First-principles data

α-cristobalite SiO2(101) with 4.9 single Si-OH groups per nm², reaction O-SiH3* + NH3 → O-SiH2(NH2)* + H2 (co-reactant's ligand exchange; following O-H* + SiH3(NiPr2) → O-SiH3* + HNiPr2; the grafted Si is bonded to one O of the surface), A = 1.63 nm² per surface cell by r2SCAN+rVV10 => Si-N internuclear distance across the new bond in the optimized product structure 1.73 Å, H-O internuclear distance across the new bond in the optimized product structure 0.99 Å
reaction Ir(MeCp)(chd)* → Ir(chd)* + (MeCp)* on Ir(111) precovered with 1.2 (MeCp) per nm², 1.61 nm² cell, chd: 1,3-cyclohexadiene by optB88-vdW//rev-vdW-DF2 (remark: the same calculation in rev-vdW-DF2 missed its lab check on clean surfaces' barriers; the path may rise further; any barrier to entering the layer is left out; only an estimate, as no saddle converged) => saddle-point energy with respect to the gaseous reactant 0.02 eV
a-GaZnO (Ga:Zn = 1:1), O atom (bonded to 2 Ga and 1 Zn; 3.82 Å from the defect) at interstitial H (charge -1; as a hydroxyl; nearest metals Ga at 2.4 Å, Zn at 2.4 Å, Ga at 2.7 Å, Ga at 2.8 Å and Ga at 2.8 Å) by LAK on r2SCAN geometries (remark: such values missed their lab check; a learned potential made the glass; metals trap two of the electrons, and in HSE06 such forms are almost never as stable as charge +1; includes a lasting rearrangement of the glass) => NQCC C_Q for ¹⁷O 3.69 MHz
hydrogenated amorphous SiCN with 39 atomic percent hydrogen (simulated as Si36N22C28H54), reaction Si-CH3 + H2S → Si-SH + CH4 of one molecule with one Si-CH3 bond, one site picked for a low-lying TS, d(Si–C) = 1.87 Å, attacked Si bound to 1 N + 3 C, leaving C to 3 H + 1 Si, ∠Si–C–X = 111°, 111°, 112° by r2SCAN on r2SCAN+rVV10 geometries (remark: not checked against measurements; the glass is a bond-switching model) => insertion energy of the intact molecule from the gas phase to a site beside the bond in the empty glass 0.02 eV
CH3CCH3* -> CH3CCH2* + H* on γ-TiAl(110) with Al termination by r2SCAN+rVV10//rev-vdW-DF2 (remark: the same calculation in rev-vdW-DF2 missed its lab check; the slab's lower magnetic state isn't used) => Ea from the adsorbed reactant 0.88 eV
amorphous In-Ga-Zn oxide (In:Ga:Zn = 1:3:6), Zn atom (bonded to 4 O; 3.07 Å from the defect) at interstitial H (charge +1; as a hydroxyl; nearest metals Zn at 2.4 Å, Zn at 2.5 Å, Zn at 2.7 Å, Ga at 2.9 Å and In at 2.9 Å) by DFT-r2SCAN (remark: not checked against measurements; a learned potential made the glass; without the cell's charged background, about 0.2 eV higher per unit of positive charge; with the core hole its sign may differ) => initial-state Zn 1s core-level shift (CLS) from the mean Zn binding energy in the defect-free film 0.10 eV, initial-state Zn 1s core-level binding energy shift relative to the same atom in the defect-free structure 0.04 eV
CHCHCHCC* → CCHCHCC* + H* on the Mo/N-terminated β-Mo2N(001) surface by harmonic transition-state theory on r2SCAN+rVV10//rev-vdW-DF2 (remark: the same calculation in rev-vdW-DF2 missed its lab check on barriers) => log10 of the forward rate constant in s⁻¹ at 200 °C 3.4, log10 of the forward rate constant in s⁻¹ at 300 °C 5.2, log10 of the forward rate constant in s⁻¹ at 400 °C 6.5, log10 kb (s⁻¹ per site, unit coverages) at 300 °C 6.6
ruthenium monoaluminide (RuAl) (Pm-3m), substitutional Cu on the Al site at the [001](110) unstable stacking fault by DFT-r2SCAN (remark: not checked against measurements; this method probably overstates the magnetism; the straight path's top, though a path that relaxes sideways is lower) => segregation energy at the site closest to the fault plane (negative = bound) 0.344 eV, minimum segregation energy among sites near the fault, negative if attractive 0.012 eV
CH3CCH2 adsorbed at the Ni-terminated (100) face of δ-Ni2Si, with axes b < a < c by rev-vdW-DF2 => Bader net charge Q_ads -0.74 e, work function change upon adsorption at one adsorbate per 1.05 nm² -0.33 eV, highest harmonic vibrational frequency of the adsorbate 3052 cm⁻¹
−3.0% biaxially strained clean GaN(10-10), neutral Al atom on Ga's site, A = 1.24 nm² per surface cell by r2SCAN+rVV10 => Bader charge of the Al atom (in the top atomic layer) 2.43 e, Bader charge of the Al atom (in the second atomic layer) 2.50 e, Bader charge of the Al atom (in the third atomic layer) 2.50 e, Bader charge of the Al atom (in the fourth atomic layer) 2.50 e, Bader charge of the Al atom (in the sixth atomic layer) 2.50 e
Si(111), with one H on each top Si atom, etch step (*Si)3SiH + F2(g) → (*Si)2SiHF + *SiF (F2 breaking the Si-Si back bond), 1.15 nm² cell by r2SCAN+rVV10 => reaction ZPE change, ΔZPE_rxn (product minus separated reactants) 0.08 eV
gas-phase dissociation ZnMe2(py)⁺ → ZnMe2⁺ + pyridine, py: pyridine by ωB97M-V//ωB97X-D3(BJ) (remark: not checked against measurements) => D(0 K) 1.98 eV
antipolar orthorhombic Pbca HfO2 with a calcium cation fraction of 3.12% and a compensating oxygen-vacancy concentration of 1.56% of O sites, in-plane cell vectors of the polar phase's (111) plane scaled by +1% biaxial strain, own orientation of lowest energy, one special quasi-random Hf31CaO63 cell by HSE06 on r2SCAN+rVV10 geometries (remark: not checked against measurements) => theoretical electronic band gap (counting any defect levels) 5.57 eV
the gas-phase dissociation WO(NMe2)⁺ → W(NMe2)⁺ + O by ωB97M-V//ωB97X-D3(BJ) (remark: not checked against measurements; a ground state's spin is unsure; spin-contaminated) => D(0 K) 6.50 eV
h-boron nitride (P63/mmc), interstitial Na, Δμi = 0 for all elements, relative to the elemental phases by DFT-HSE06 (remark: a lower state may be missing; not checked against measurements) => defect formation enthalpy with the Fermi energy at midgap 1.14 eV, equilibrium charge state for a mid-gap Fermi level 1 e, formation energy E_f of the defect with charge +1 for a Fermi level at the top of the valence band -1.62 eV, formation energy E_f of the defect with charge 0 for a Fermi level at the top of the valence band 3.64 eV
gas-phase ion-pair formation e⁻ + tBuCHO → tBu⁺ + HCO⁻ + e⁻, parent molecule: 2,2-dimethylpropanal by PBE0-D3(BJ)//ωB97X-D3(BJ) (remark: not checked against measurements) => Eth (thermochemical, 0 K) 9.78 eV